Computed values

In$_4$AlP$_4$Bi (Imm2) was studied in PET-OMAD-S (machine-learned potential), where its lowest optical phonon at the zone centre (negative if imaginary) equals 28.76 cm⁻¹, its mean lattice thermal conductivity at 300 K equals 4.615 W/(m K) and its mean lattice thermal conductivity at 300 K with a single isotope of each element equals 4.622 W/(m K).
BaAgPO4 (I-4) was studied in GGA-PBEsol, where its lowest optical phonon at the zone centre (negative if imaginary) equals -39.27 cm⁻¹, its mean electronic relative permittivity equals 2.927, its long-wavelength refractive index (mean over directions) equals 1.711 and its birefringence (extraordinary less ordinary index) equals -0.032.
BiYb$_2$Te (R$\bar{3}$m) was studied in SevenNet-l3i5 (machine-learned potential), where its lowest optical phonon at the zone centre (negative if imaginary) equals 52.16 cm⁻¹.
Within HSE, Zn$_5$CdMgO$_7$ (R3m) is found to have a lowest optical phonon at the zone centre (negative if imaginary) of 35.51 cm⁻¹.
Within r²SCAN, Ga$_3$InNP$_2$As (Pmm2) (biaxially strained by -1.5% in the (001) plane) is found to have a lowest optical phonon at the zone centre (negative if imaginary) of 77.13 cm⁻¹.
Within HSE, Mg$_2$Ca$_2$Sr$_2$AsP$_3$ (Cm) (shear strain of +1.5% between the [001] and [010] directions) is found to have a lowest optical phonon at the zone centre (negative if imaginary) of 84.31 cm⁻¹.
CsBe4P3 (P4/mmm) was studied in r²SCAN, where its lowest optical phonon at the zone centre (negative if imaginary) equals 75.86 cm⁻¹, its mean lattice thermal conductivity at 300 K equals 9.725 W/(m K), its lattice thermal conductivity across the c axis at 300 K equals 12.94 W/(m K), its lattice thermal conductivity along the c axis at 300 K equals 3.294 W/(m K) and its mean lattice thermal conductivity at 300 K with a single isotope of each element equals 9.725 W/(m K).
PtPd6Au (Fm-3m) was studied in SevenNet-l3i5 (machine-learned potential), where its lowest optical phonon at the zone centre (negative if imaginary) equals 71.29 cm⁻¹.